Computed values

With DD-r2SCAN, we obtain for the H–Ag complex (H_i–Ag_Si) in diamond cubic Si (μ_tot(q = +1) = 1 μB, μ_tot(q = 0) = 2 μB) (remark: the spin is unsure) a (0/+) thermodynamic transition level above the valence band edge of 0.18 eV and a donor ionization energy (0/+) of 0.97 eV.